DFT results

Formula & Symmetry & Method & Result \\
\hline
BiInIrO6 & P-31c & DFT (r2SCAN) & EFG tensor eigenvalue Vzz for Ir 4.96 ×10²¹ V/m²; asymmetry parameter of the electric field gradient at Ir 0.32; magnitude of CQ(Ir) 97.9 MHz; highest nuclear quadrupole resonance frequency of iridium 49.8 MHz \\
CsK2Hg2Br7 & I4/mmm, No. 139 & r2SCAN+rVV10 & EFG tensor eigenvalue Vzz for Hg -6.97 ×10²¹ V/m²; asymmetry parameter of the electric field gradient at Hg 0.00; magnitude of CQ(Hg) 65.2 MHz; highest nuclear quadrupole resonance frequency of mercury 32.6 MHz \\